First-principles data

When PdLiF4 (#109) is calculated with r2SCAN, the ρ is 4.44 g/cm^3, the energy relative to competing phases is 22 meV per atom and the cohesive energy of the solid is 3.58 eV atom⁻¹.